| crystal | symmetry | method | magnetic moment [μB per atom] |
|---|---|---|---|
| YbMg4S5 | I4/m | r2SCAN | 0.00 |
| La2PI2 | P-3m1 | optB86b-vdW | 0.00 |
| ZrOsP | P-62m | r2SCAN | 0.00 |
| Si4BC5 | I-4 | r2SCAN | 0.00 |
| CsIO2F2 | Cmcm | r²SCAN+rVV10 | 0.00 |
| SnGeCl2F2 | Pc | r²SCAN+rVV10 | 0.00 |
| AlB2C | R-3m | r2SCAN | 0.00 |
| BaSeS2 | P-42_1m | r²SCAN+rVV10 | 0.00 |
| Ba2BiVO6 | Cmc2_1 | PBEsol | 0.00 |
| RaMg2Sb2 | P-3m1 | r²SCAN+rVV10 | 0.00 |
| TlAgTe | P2_13 | r2SCAN | 0.00 |
| Cs3VS4 | Pnma | r²SCAN+rVV10 | 0.00 |
| LiGa2F5 | C2 | r2SCAN | 0.00 |
| NbPd2Pt | I4/mmm | r2SCAN | 0.00 |
| MgCuIn | Pnma | LDA | 0.00 |
| CaBePH | P4/nmm | HSE06 | 0.00 |